At the GGA-PBEsol level, random substitution of aluminum by scandium in cubic Sc-Al compound ScAl (Pm-3m) (6.1 defects per 100 lattice sites, i.e. 12% of the Al sublattice) shows a root mean square deviation (RMSD) of atomic positions from the lattice sites of 0.12 Å and a largest principal strain against the perfect crystal at equal volume (in any cell, uncertain by up to 2 points) of 0.7 %. At the GGA-PBEsol level, randomly placed Si atoms on Ta sites in TaSi2 (P6222) (3.2 per 100 lattice sites, or 10% of the Ta sites) (remark: many defects may have changed form on relaxing) shows a root mean square deviation (RMSD) of atomic positions from the lattice sites of 0.13 Å and a largest principal strain against the perfect crystal at equal volume (in any cell, uncertain by up to 2 points) of 0.4 %. According to GGA-PBEsol, random substitution of tantalum by aluminum in cubic tantalum nitride (TaN) (Fm-3m) (5.8 defects per 100 lattice sites, i.e. 12% of the Ta sublattice) (remark: the perfect host distorts too; part may come from the host's own distortion) has a root mean square deviation (RMSD) of atomic positions from the lattice sites of 0.16 Å and a largest principal strain against the perfect crystal at equal volume (in any cell, uncertain by up to 2 points) of 1.7 %. According to GGA-PBEsol, random substitution of tantalum by phosphorus in cubic Ta (Im-3m) (c = 3.0/100 per lattice site) has a root mean square deviation (RMSD) of atomic positions from the lattice sites of 0.11 Å and a largest principal strain against the perfect crystal at equal volume (in any cell, uncertain by up to 2 points) of 0.8 %. At the GGA-PBEsol level, randomly placed Ge atoms on Si sites in TiSi2 (Fddd) (11.9 per 100 lattice sites, or 18% of the Si sites) shows a root mean square deviation (RMSD) of atomic positions from the lattice sites of 0.04 Å and a largest principal strain against the perfect crystal at equal volume (in any cell, uncertain by up to 2 points) of 0.3 %. At the GGA-PBEsol level, random substitution of nitrogen by oxygen in tetragonal molybdenum nitride (Mo2N) (I41/amd) (6.2 defects per 100 lattice sites, i.e. 19% of the N sublattice) (remark: the perfect host distorts too; even the perfect host changes shape in PBEsol, so it may not keep this structure) shows a root mean square deviation (RMSD) of atomic positions from the lattice sites of 0.10 Å and a largest principal strain against the perfect crystal at equal volume (in any cell, uncertain by up to 2 points) of 2.1 %. At the GGA-PBEsol level, chemical (antisite) disorder in cubic Al-Li compound Al3Li (Pm-3m) (long-range order parameter S = 0.74, with 1 fully ordered and 0 fully disordered) shows a root mean square deviation (RMSD) of atomic positions from the lattice sites of 0.03 Å and a largest principal strain against the perfect crystal at equal volume (in any cell, uncertain by up to 2 points) of 0.4 %. According to GGA-PBEsol, randomly placed Si atoms on Hf sites in Hf2Si (I4/mcm) (6.2 per 100 lattice sites, or 9% of the Hf sites) has a root mean square deviation (RMSD) of atomic positions from the lattice sites of 0.12 Å and a largest principal strain against the perfect crystal at equal volume (in any cell, uncertain by up to 2 points) of 0.5 %. At the GGA-PBEsol level, randomly placed Hf vacancies in HfN (Fm-3m) (12.0 per 100 lattice sites, or 24% of the Hf sites) shows a root mean square deviation (RMSD) of atomic positions from the lattice sites of 0.24 Å and a largest principal strain against the perfect crystal at equal volume (in any cell, uncertain by up to 2 points) of 1.2 %. At the GGA-PBEsol level, randomly placed Al atoms on Re sites in Al6Re (Cmcm) (6.1 per 100 lattice sites, or 43% of the Re sites) (remark: the perfect host distorts too) shows a root mean square deviation (RMSD) of atomic positions from the lattice sites of 0.25 Å and a largest principal strain against the perfect crystal at equal volume (in any cell, uncertain by up to 2 points) of 1.7 %. At the GGA-PBEsol level, randomly placed Si vacancies in ScSi (Cmcm) (6.2 per 100 lattice sites, or 12% of the Si sites) shows a root mean square deviation (RMSD) of atomic positions from the lattice sites of 0.05 Å and a largest principal strain against the perfect crystal at equal volume (in any cell, uncertain by up to 2 points) of 1.2 %. According to GGA-PBEsol, randomly placed Mo atoms on Si sites in MoSi2 (I4/mmm) (5.8 per 100 lattice sites, or 9% of the Si sites) has a root mean square deviation (RMSD) of atomic positions from the lattice sites of 0.13 Å and a largest principal strain against the perfect crystal at equal volume (in any cell, uncertain by up to 2 points) of 1.3 %. At the GGA-PBEsol level, N atoms randomly occupying interstitial sites in cubic Ru-Al compound RuAl (Pm-3m) (c = 11.8/100 per lattice site) shows a root mean square deviation (RMSD) of atomic positions from the lattice sites of 0.19 Å, a largest principal strain against the perfect crystal at equal volume (in any cell, uncertain by up to 2 points) of 1.5 %, an average CN (interstitial–Al) of 2 and an average CN (interstitial–Ru) of 3.9. At the GGA-PBEsol level, randomly placed Al atoms on Ta sites in Ta2N (P-3m1) (3.0 per 100 lattice sites, or 5% of the Ta sites) shows a root mean square deviation (RMSD) of atomic positions from the lattice sites of 0.04 Å and a largest principal strain against the perfect crystal at equal volume (in any cell, uncertain by up to 2 points) of 0.8 %. At the GGA-PBEsol level, N atoms randomly occupying interstitial sites in cubic Mo (Im-3m) (c = 12.0/100 per lattice site) shows a root mean square deviation (RMSD) of atomic positions from the lattice sites of 0.22 Å, a largest principal strain against the perfect crystal at equal volume (in any cell, uncertain by up to 2 points) of 2.0 % and an average CN (interstitial–Mo) of 6. According to GGA-PBEsol, random vacancies on the Al sublattice of cubic Al-Ca compound Al2Ca (Fd-3m) (5.9 defects per 100 lattice sites, i.e. 9% of the Al sublattice) has a root mean square deviation (RMSD) of atomic positions from the lattice sites of 0.04 Å and a largest principal strain against the perfect crystal at equal volume (in any cell, uncertain by up to 2 points) of 0.2 %.